Simulation summary

In-Zn-O in the amorphous phase (In:Zn at. ratio 1:5), O atom (bonded to 4 Zn; 3.27 Å from the defect) at an O vacancy (charge 0; the missing O was bonded to 4 Zn; nearest metals Zn at 1.7 Å, Zn at 1.8 Å, Zn at 1.9 Å, Zn at 2.1 Å and Zn at 3.2 Å); r²SCAN (remark: not checked against measurements; a learned potential made the glass; it may ionize in a larger cell; with the core hole its sign may differ); O 1s BE shift (initial state only) vs. mean O BE of the defect-free film: 0.06 eV; O 1s binding energy shift without final-state effects, relative to the same atom in the absence of the defect: 0.09 eV